Calculated properties

At the PBEsol level, Si substituting for As in Rb2SrCaAs2 in P-4m2 (1 in 8) shows a net spin magnetic moment per cell of 1 μB.

At the r2SCAN+rVV10 level, Bi6O3GeS5 in Cm, monoclinic (far pair) (remark: doubtful: the moment doesn't fit the electron count, so bands are partly filled on this k-mesh) shows a net spin magnetic moment per cell of 1.38 μB and a maximum local spin moment of 0.634 μB.

According to AM05, Bi substituting for Sn in SnGaF5 in C2/c (1 in 4) has a net spin magnetic moment per cell of 1 μB and a maximum local spin moment of 0.501 μB.

At the HSE06 level, a neutral Te interstitial (Te_{i}) in WMo2VTe8 in P3m1, trigonal (36-atom cell) shows a net spin magnetic moment per cell of 3 μB and a maximum local spin moment of 1.567 μB.

According to SCAN+rVV10, As substituting for Se (site 2 of 3) in Cs2La2SSe3 in P3m1 (8.33% As) has a net spin magnetic moment per cell of 1.001 μB and a maximum local spin moment of 0.332 μB.

According to PBEsol, a neutral vacant P site (Vac_{P}) (next to 2 Os and 2 P) in alpha-OsP4 in P21/c, monoclinic (30-atom cell) (remark: doubtful: the moment doesn't fit the electron count, so bands are partly filled on this k-mesh) has a net spin magnetic moment per cell of 0.832 μB and a maximum local spin moment of 0.121 μB.

At the r2SCAN level, a substitutional Pb impurity at the Ga site (Pb_{Ga}) (12-fold site) in ZrMnGa5 in P4/mmm, tetragonal (1 in 20) (remark: doubtful) shows a net spin magnetic moment per cell of 9.806 μB.

At the optB88-vdW+U level, Pt substituting for Mn in MgMn2O4 in Fddd (1 in 8) shows a net spin magnetic moment per cell of 3.002 μB and a maximum local spin moment of 3.796 μB.

At the r2SCAN level, a neutral Ga-on-As antisite (next to 1 Al and 3 Ga) in Ga3AlAs2Sb2 in P1 (32-atom cell) (remark: doubtful: the moment doesn't fit the electron count, so bands are partly filled on this k-mesh) shows a net spin magnetic moment per cell of 0.845 μB and a maximum local spin moment of 0.117 μB.

At the SCAN+rVV10 level, a substitutional Er impurity at the Bi site (Er_{Bi}) in rhombohedral perovskite BiAlO3 (1 in 8) shows a net spin magnetic moment per cell of 3 μB and a maximum local spin moment of 3.036 μB.

At the N12 level, a substitutional P impurity at the S site (P_{S}) (site 1 of 2) in In6TeS2Se3 in P3m1, trigonal (25% P) (remark: doubtful) shows a net spin magnetic moment per cell of 0.166 μB and a maximum local spin moment of 0.038 μB.

At the rVV10 level, a substitutional Mg impurity at the Al site (Mg_{Al}) (next to 4 P) in InAl3P3Sb in R3m, rhombohedral (1 in 12) (remark: doubtful: the moment doesn't fit the electron count, so bands are partly filled on this k-mesh) shows a net spin magnetic moment per cell of 0.555 μB and a maximum local spin moment of 0.060 μB.